DFT results

one NO molecule on free-standing nanoporous graphene (one C6 ring removed, 6 edge atoms each passivated by one H) / HSE06-D3(BJ) on r2SCAN+rVV10 geometries (remark: r2SCAN+rVV10 missed its lab check on the few such cases measured) / adsorption energy at the physisorption minimum (negative for binding): -0.082 eV
tetragonal P42/nmc HfO₂ with Ca and W substituting 6.25% and 6.25% of the cations, respectively, zero stress, one Hf₂₈Ca₂W₂O₆₄ special quasirandom structure (SQS) / r2SCAN+rVV10 (remark: the tetragonal cell is distorted, and is tetragonal only on average) / average AIM (Bader) charge of Ca: 1.59 e / average AIM (Bader) charge of Hf: 2.74 e / average AIM (Bader) charge of W: 3.14 e / average AIM (Bader) charge of O: -1.34 e
amorphous In-Ga-Zn oxide (In:Ga:Zn = 10:1:1), O atom (bonded to 3 In; 3.49 Å from the defect) at an O vacancy (charge 0; the missing O was bonded to 4 In; nearest metals In at 1.5 Å, In at 1.9 Å, In at 2.4 Å, In at 2.6 Å and In at 3.7 Å) / LAK on r2SCAN geometries (remark: such values missed their lab check; a learned potential made the glass; includes a lasting rearrangement of the glass) / ¹⁷O quadrupolar coupling constant C_Q: 4.79 MHz
bare Nb(110) following fluorine adsorption, 4.3 × 10¹⁴ cm⁻² F added, removal of one surface atom as Nb(g), periodic surface cell, 0.92 nm² in area / r2SCAN+rVV10 (remark: not checked against measurements; an upper bound) / lowest removal energy found among the sites, with any ligands supplied by the surface: 7.82 eV
reactant complex of the gas-phase ligand exchange Nb((CH3)3CN)(N(CH3)2)3 + BCl3 → Nb((CH3)3CN)(N(CH3)2)2Cl + BCl2N(CH3)2, spin singlet / r2SCAN-D4//ωB97X-D3(BJ) (remark: not checked against measurements) / ΔH_298 with respect to the isolated reactants: -159.7 kJ/mol
gallium mononitride, scandium–nitrogen complex (Sc(Ga)–Nᵢ), net spin moment: 1 μB for charge +2, 2 μB for charge +1 / HSE06 (remark: such values missed their lab check) / lattice relaxation energy in charge state +2, starting from the relaxed structure of charge state +1: 1.05 eV / dimensionless Huang–Rhys coupling constant S for the defect relaxing in charge state +2 from its charge +1 geometry: 24 / effective phonon energy ħΩ in charge state +2, along the +2/+1 configuration coordinate: 41 meV / lattice relaxation energy in charge state +1, starting from the relaxed structure of charge state +2: 1.60 eV / dimensionless Huang–Rhys coupling constant S for the defect relaxing in charge state +1 from its charge +2 geometry: 26 / effective phonon energy ħΩ in charge state +1, along the +2/+1 configuration coordinate: 60 meV
aluminium nitride, scandium–hydrogen complex (Sc(Al)–Hᵢ), total magnetic moment 0 μB for q = +1 and 1 μB for q = 0, metastable configuration at q = +1 / DD-r2SCAN (remark: one charge is never the lowest (negative U)) / (0/+) CTL above the VBM: 4.30 eV / (0/+) CTL below the CBM: 2.35 eV
a-GaZnO (Ga:Zn = 1:1), O atom (bonded to 2 Ga and 2 Zn; to 1 Ga and 2 Zn without the defect; 2.93 Å from the defect) at an O vacancy (charge 0; the missing O was bonded to 3 Ga; nearest metals Ga at 1.6 Å, Ga at 1.7 Å, Ga at 2.4 Å, Zn at 3.0 Å and Zn at 3.4 Å) / HSE06 on r2SCAN geometries (remark: such values missed their lab check; a learned potential made the glass) / ¹⁷O quadrupolar coupling constant C_Q: -2.05 MHz
amorphous HfO₂ surface model (OH coverage = 6.7 nm⁻²), gain peak (mostly the O-H stretch of hydrogen-bonded OH bonded to two Hf; the lower in wavenumber of 2 such) in the infrared difference spectrum (after less before, reacting groups only, field normal to the surface, 20 cm-1 line width) of the step O-HfCl3* + H2O → O-HfCl2(OH)* + HCl (earlier: HfCl4 binds at O-H and loses Cl as HCl), computational cell 1.2 nm² in area / r2SCAN+rVV10 (remark: such values missed their lab check in r2SCAN+rVV10; one small patch, and a learned potential made the glass; the product may have lower forms) / harmonic vibrational frequency: 2587 cm-1
zinc monoxide, silver–aluminum complex (AgZn–AlZn), charge 0, C1 symmetry, local vibrational mode: the 2nd highest of 8 / r2SCAN / fraction of the mode's kinetic energy localized on the defect's Al atom: 0.37 / mode kinetic energy fraction on O at 1.79 Å from the defect Al atom (higher value of 2 such neighbors): 0.30 / kinetic energy distribution (KED) fraction for the more weakly contributing of 2 O atoms located 1.79 Å from the defect Al: 0.25 / inclination to the c axis of the motion of the aluminum atom in the defect: 90 deg
monoclinic gallium sesquioxide, titanium–vacancy complex (TiGa–VGa), charge +1, spin 1/2, on the Ga site with 4 O at a mean 1.84 Å and the Ga site with 4 O at a mean 1.84 Å, about C2 symmetry, nucleus: O with 4 Ga at 1.88 to 2.09 Å, 2.79 Å from the atom with the most spin, mean of 2 alike / PBEsol on HSE06 geometries (remark: the ground state is unsure; may be spin-contaminated) / Fermi contact hyperfine coupling a_iso of ¹⁷O: -0.79 MHz / A_dip(¹⁷O) (A∥ = A_iso + 2A_dip): -6.40 MHz / ¹⁷O nuclear quadrupole coupling e²Qq/h: -2.18 MHz / integrated spin magnetization in the atom's Voronoi volume: 0.037 electrons
TiN(001)/m-HfO₂(010)/TiN(001) (+7.5 O/nm²), added O atom (bonded to 4 Ti at 1.98 to 2.27 Å; 0.3 Å into the electrode from the electrode's outer plane) at interstitial O (0.3 Å into the electrode from the electrode's outer plane) in a stack / LAK ΔSCF on r2SCAN geometries (remark: atoms' shifts narrowly missed their lab check; one small model of the interface; includes a wider rearrangement of the stack; atoms move off their sites; the shift's zero is unsure by a few tenths of an eV; includes this model's interface dipole) / O 1s CLS vs. the average BE 3–5.5 Å from the metal in defect-free m-HfO₂(010): -0.25 eV
bare hexagonal La2O3(0001), ordered monolayer of the phosphonic acid C12H27O3P (R-PO(OH)2 → RPO3H* + H*, R = dodecyl, H* on a surface anion) / rev-vdW-DF2 (remark: not checked against measurements; a small difference, which magnifies errors; at one density or more, protons moved, so the layer isn't quite the equation's product; at one density or more, includes a rearrangement of the surface) / differential reaction energy per molecule from 2.99 to 3.74 molecules/nm² (negative = favorable): -4.1 eV / differential reaction energy per molecule from 3.74 to 4.99 molecules/nm² (negative = favorable): 0.1 eV
WCl_ad → W_ad + Cl_ad on WSi₂(112) (tetragonal, Si termination, preadsorbed I at 4.8 nm⁻²), slab area 1.24 × 10⁻¹⁴ cm² per cell / RPBE//rev-vdW-DF2 (remark: this method puts whole depositions too far uphill; the surface itself rearranges; the layer rearranges into a higher form than its reference, and a lower one may exist) / ΔE_rxn (species adsorbed separately): 0.22 eV
Ba-Ta co-doped m-Hf₀.₅Zr₀.₅O₂ (P21/c), 3.12 cat% Ba and 6.25 cat% Ta, zero stress, one Zr₁₅Hf₁₄Ta₂BaO₆₄ special quasirandom structure (SQS) / r2SCAN / average clamped static dielectric constant: 20.4 / smallest principal component of the clamped static dielectric tensor: 16.4 / ε2^S (static, ε1^S ≤ ε2^S ≤ ε3^S, principal values): 21.7 / largest eigenvalue of the static dielectric tensor at fixed strain: 23.2
Ge(100)-(2×1) with one OH and one H coadsorbed on each dimer in a non-alternating arrangement along the row, C atom (in C11H24HfN3; bonded to 3 H and N; one of 6 alike) of reacted HfCp(NMe2)3 (turned into C11H24HfN3 (with H from the slab, on O)), coverage = 0.78/nm2 / HSE06 ΔSCF on r2SCAN+rVV10 geometries (remark: its lab check passed, but had no case like this; other products may be lower) / EB(C 1s) (adsorbate-free surface E_vac = 0, calibrated to one experimental line): 290.07 eV
tetragonal moly disilicide (I4/mmm), cleavage along a (001) plane doped with Ge at Si sites, C11b structure, 2.44 Ge per nm² or 1 per 4 primitive cells of the plane, neutral cell, cut between atomic planes 1.33 Å apart, with Si outermost on both sides, with Ge in the crystal before cleaving / r2SCAN / QTAIM atomic charge q(Ge): -0.17 e / minimum Ge-Si distance: 2.613 Å / length increase ΔL perpendicular to the sheet: 0.02 Å
amorphous Ga-Zn oxide (Ga:Zn = 5:1), O atom (bonded to 2 Ga and 1 Zn at 1.83 to 2.05 Å) (the lower in coupling of 2 such), defect-free, quenched sample 4 / LAK on r2SCAN geometries (remark: such values missed their lab check; a learned potential made the glass) / ¹⁷O quadrupolar coupling constant C_Q: 4.48 MHz
elementary step Ru(CH₃C(O)CHC(CH₂)O)* ⟶ Ru* + CH₃C(O)CHC(CH₂)O* on Al/Ru-terminated RuAl(110) / rev-vdW-DF2 (remark: this method missed its lab check; the saddle has no imaginary mode on a rigid slab) / intrinsic activation energy of the surface step, from the adsorbed reactant: 0.70 eV
In-Ga-Zn oxide (amorphous, 3:1:1 metal atomic ratio), In atom (bonded to 6 O; 2.63 Å from the defect) at an O vacancy holding two H (charge +2; as one H on metal and a hydroxyl; the missing O was bonded to 1 In and 2 Ga; nearest metals Ga at 1.9 Å, Ga at 2.2 Å, In at 2.8 Å, In at 3.4 Å and In at 3.5 Å) / r2SCAN (remark: such values missed their lab check, which had only other elements; a learned potential made the glass) / ¹¹⁵In quadrupolar coupling constant C_Q: -235 MHz / ηQ: 0.43
α-cristobalite SiO2(101) with 4.9 single silanols per nm², reaction O-SiMe2Cl* + H2O → O-SiMe2(OH)* + HCl (co-reactant's ligand exchange; following O-H* + SiMe2Cl2 → O-SiMe2Cl* + HCl; the grafted Si is bonded to one O of the surface), 1.63 nm² cell / r2SCAN+rVV10 (remark: so low a frequency is only rough) / lower bound on the imaginary frequency of the transition state: 66 cm-1
Al₂O₃/Al₀.₂₅Ga₀.₇₅N(0001), added S atom (bonded to 3 Ga at 2.27 to 2.28 Å; 0.5 Å into the Al0.25Ga0.75N from the interface at the N face (000-1) of Al0.25Ga0.75N) at an N dangling bond (backed by three Ga) with S in place of the N (charge 0; 0.5 Å into the Al0.25Ga0.75N from the interface at the N face (000-1) of Al0.25Ga0.75N) in a stack / HSE06 (remark: one small model of the interface; the glass has partly ordered) / IAO atomic charge of sulfur in the electronic ground state: -0.19 e
amorphous phase of Al₃O₃N, reaction Al-N + H2 → Al-H + H-N of one molecule with one Al-N bond, single site chosen for low TS energy, bond length: 2.04 Å, attacked Al coordination: 1 O + 3 N, leaving N coordination: 4 Al, angles to the bond at that N: 107°, 110°, 112° / PBE0-D3(BJ) on r2SCAN+rVV10 geometries (remark: barely checked against measurements; a learned potential made the glass; other bonds change too; probably about 0.2 eV too low, to judge by coupled cluster on molecules; the search is unsure in glasses with a metal) / barrier height ΔE‡ relative to the infinitely separated molecule and glass: 1.14 eV / activation energy relative to the molecule's lowest-energy state next to the bond: 0.58 eV
additional F atom in a-Ta₅₀C₂₅N₂₅, in one cell, at the highest saddle of the easiest endless path, with nearby atoms Ta 2.10, Ta 2.19, Ta 2.24, C 2.36, Ta 2.40, Ta 2.57 Å away / r2SCAN (remark: a learned potential made the glass; no mode is imaginary here, as the unstable one also moves the host) / fluorine vibrational wavenumber in the fixed host (lowest of three modes): 21 cm-1 / F vibrational frequency (host atoms fixed, middle of three modes): 370 cm-1 / F vib. freq. (highest of 3, fixed host): 511 cm-1
CuCl (110) surface, ligand transfer Cl* + Zn(CH3)2 → CH3* + ZnCl(CH3), which hands CH3 to a top Cu atom (originally bonded to 3 Cl), periodic surface cell, 1.60 nm² in area / HSE06-D3(BJ)//r2SCAN+rVV10 (remark: not checked against measurements; the whole slab distorted, so it may not be the real surface) / pre-reaction adsorption energy, negative for a bound state: -0.48 eV / ΔE from separated reactants to adsorbed products, prior to desorption: -0.26 eV / reaction energy from the separated reactants to the separated products, in the surface's lowest form found: 0.15 eV
a-InZnO (In:Zn = 1:5), Zn atom (bonded to 4 O; 3.97 Å from the defect) at an O vacancy holding one H (charge -1; as H on metal; the missing O was bonded to 4 Zn; nearest metals Zn at 1.7 Å, Zn at 1.8 Å, Zn at 1.9 Å, Zn at 2.1 Å and Zn at 3.2 Å) / HSE06 on r2SCAN geometries (remark: such values missed their lab check; a learned potential made the glass; it may ionize in a larger cell; metals trap two of the electrons, and in HSE06 such forms are almost never as stable as charge +1) / ⁶⁷Zn NQCC (C_Q): 21.3 MHz
otherwise clean InSb(110) surface, reaction PH3(g) + Cl* → PH2* + HCl(g) (exchange with a surface group; the molecule's H atom bonds to the surface group's Cl atom, and the rest of the molecule stays on the surface) at a surface In atom, next to an H-covered Sb atom, in-plane cell area 1.80 nm² / RPBE//r2SCAN+rVV10 (remark: not checked against measurements) / adsorption energy prior to reaction, negative for binding: -0.24 eV / ΔE_rxn from the separated reactants to the separated products: 0.97 eV / reaction energy for the lowest-energy site found, between separated reactants and separated products: 0.76 eV / energy of the adsorbed products relative to the separated reactants, before desorption: 0.89 eV / desorption energy of the gaseous product: 0.08 eV
NH2 adsorbed on Ru(10-15) precovered with 1.2 dmpd per nm², 1.69 nm² cell, dmpd: 2,4-dimethylpentadienyl / rev-vdW-DF2 / closest N(ads)–Ru(surf) contact: 2.10 Å / d_N–H of the adsorbed species: 1.02 Å
cubic ordered Ga₀.₇₅Al₀.₂₅P (P-43m), argon interstitial (Arᵢ), alloy with an ordered atomic arrangement / HSE06 (remark: the carriers may be the host's own; a lower state may be missing; this method missed its lab check) / highest stable charge q: 2 e / lowest stable charge state: 0.00 e
sapphire (aluminum(III) oxide), hafnium–hydrogen complex (Hf(Al)–Hᵢ), charge -1, spin 1/2, about C1 symmetry, nucleus: O with 4 Al at 1.84 to 1.98 Å, 3.2 Å from the atom with the most spin / DD-PBE0 on HSE06 geometries / Fermi contact hyperfine coupling a_iso of ¹⁷O: -22.9 MHz / A_dip(¹⁷O) (A∥ = A_iso + 2A_dip): -2.00 MHz / ¹⁷O nuclear quadrupole coupling e²Qq/h: 2.45 MHz / integrated spin magnetization in the atom's Voronoi volume: 0.032 electrons
Be and Ge co-doped wurtzite GaN (4.17% and 4.17% of cation sites, respectively), zero stress, one Ga₄₄Be₂Ge₂N₄₈ special quasirandom structure (SQS) / PBEsol (remark: not checked against measurements) / lattice parameter a: 3.166 Å / c-axis lattice parameter: 5.160 Å
In-Ga-Zn oxide (amorphous, 2:1:3 metal atomic ratio), O atom (bonded to 1 In and 3 Zn; 3.32 Å from the defect) at an O vacancy (charge 0; the missing O was bonded to 1 In, 1 Ga and 2 Zn; nearest metals Zn at 1.6 Å, Zn at 1.6 Å, In at 2.0 Å, Ga at 2.3 Å and Zn at 3.3 Å) / r2SCAN (remark: not checked against measurements; a learned potential made the glass; with the core hole its sign may differ) / ΔEB(O 1s, initial state) with respect to the pristine-film O average: -0.48 eV / initial-state ΔBE(O 1s) vs. the same atom without the defect: 0.12 eV